Task: estimate the r2SCAN result for ScVO4 (Cmcm).
Answer: formation energy -3.1 eV per atom

Task: estimate the r²SCANh result for spinel ZnGa2O4 (Fd-3m).
Answer: formation energy -2.0 eV per atom

Task: estimate the r2SCAN result for Sc5AsS4 (Immm).
Answer: formation energy -2.0 eV per atom

Q: What does r²SCAN+U give for Sr3FeTiO7 (Aea2)?
A: The formation energy is -2.9 eV per atom.